We ran r2SCAN on monoclinic UCaBa2O6 [P21/c, no. 14] and found that its electronic contribution to the dielectric constant is 3.97, its ionic permittivity is 12.4, its RI is 1.99, its linear birefringence is 0.021, its sub-bandgap reflectance is 0.110 and its electronic polarizability is 19.4 Å³ per formula unit.

We ran r2SCAN on Hf2ZrNi4Sb4 [I-42m] and found that its main Raman peak position is 215 cm-1, its percentage share of the strongest Raman line in the spectrum's area is 38, its scattering efficiency of the strongest Raman line is 3100 ×10⁻⁹ per cm per sr, its Raman efficiency (total) is 8100 ×10⁻⁹ per cm per sr and its average ion-clamped dielectric constant is 17.59.

We ran r2SCAN on monoclinic IrAsP [P21/c, no. 14] and found that its Fröhlich binding energy for holes is 7 meV and its Fröhlich binding energy for electrons is 12 meV.

When monoclinic MnBaSi2S6 [C2/c, no. 15] (calculated at 300 K) is calculated with r2SCAN, the lattice thermal conductivity along the a axis is 1.3 W m-1 K-1, the κ_L,b is 1.0 W m-1 K-1 and the lattice part of the thermal conductivity along c is 1.8 W m-1 K-1.

When holes in tetragonal Bi2Ni2HfMg [I-42d, no. 122] is calculated with r2SCAN + SOC (remark: The undoped crystal's own electrons and holes change the coefficient by 10 μV/K or more up to 10¹⁸ per cm³ at 300 K, up to 10¹⁹ at 600 K and up to 10²⁰ at 900 K, and the second set's often at heavier doping and lower temperature too. Those values hang on the gap, and on giving electrons and holes the same relaxation time. HSE06 gives these bands a gap of 0.26 eV), the S (300 K, doping 1e+18 cm⁻³) is 293 μV K⁻¹, the S (300 K, doping 1e+19 cm⁻³) is 172 μV K⁻¹, the S (300 K, doping 1e+20 cm⁻³) is 72 μV K⁻¹ and the S (300 K, doping 1e+21 cm⁻³) is 34 μV K⁻¹.

We ran r2SCAN on kesterite SnZnCu2Se4 [I-4, no. 82] and found that its linear strain along a (%) per 1% increase in volume is 0.34 and its % change in c per 1% change in cell volume is 0.32.

We ran r2SCAN on rhombohedral RhHgF6 [R-3, no. 148] and found that its shortest Rh–F bond length is 1.92 Å and its shortest Hg–F bond length is 2.31 Å.

We ran r2SCAN on stannite-type SnFeAg2S4 (calculated at 300 K) and found that its lattice thermal conductivity (k_L) is 1.4 W m-1 K-1, its isotope-pure lattice thermal conductivity (LTC) is 1.4 W m-1 K-1, its κ_L at 100 nm grain size is 0.99 W m-1 K-1, its lattice component of thermal diffusivity is 0.83 mm²/s, its volumetric heat capacity at constant volume is 1.68 MJ/(m³ K) and its specific-heat-weighted anharmonic phonon linewidth in percent of frequency is 3.9.

We ran r2SCAN+rVV10 on Ba2HfS4 [I4/mmm] and found that its c_v at 298 K is 0.281 J/g·K.

We ran r2SCAN on monoclinic TiMg3SrN4 [Cm, no. 8] (calculated at 300 K) and found that its size of cubic forces relative to harmonic forces in per cent for classical thermal motion is 15, its percentage of the inverse lifetime of heat-carrying phonons due to four-phonon collisions is 6 and its tunnelling contribution as a percentage of thermal conductivity is 3.

We ran r2SCAN on rhombohedral Pt2Ba3O9 [R-3c, no. 167] (calculated at 600 K) (remark: metallic, and in good metals electrons carry most of the heat; the lattice part leaves out scattering by electrons, so may be too high) and found that its lattice thermal conductivity along the a axis is 1.2 W m-1 K-1, its κ_L,b is 1.2 W m-1 K-1 and its lattice part of the thermal conductivity along c is 1.1 W m-1 K-1.

When electrons in monoclinic TaNa3F8 [C2/c, no. 15] is calculated with r2SCAN + SOC (remark: The electrons are so heavy that they may hop rather than move in bands, which the calculation assumes), the S (600 K, doping 1e+18 cm⁻³) is -798 μV K⁻¹, the S (600 K, doping 1e+19 cm⁻³) is -600 μV K⁻¹, the S (600 K, doping 1e+20 cm⁻³) is -401 μV K⁻¹ and the S (600 K, doping 1e+21 cm⁻³) is -200 μV K⁻¹.